Computed values

Crystal, Space group, System, Functional, Cleavage energy E_cl [meV Å⁻²], Scalar surface stress ½ Tr f (positive if tensile) [N/m]
PtSe, R-3m, "(0001) surface, ending in Se over Pt", r2SCAN+rVV10, 41.0, 0.2